Computed values

Calculations on tetragonal Sc1 Sr2 (space group I4/mmm) with DFT (PBEsol) yield a formation energy of 0.28 eV/atom.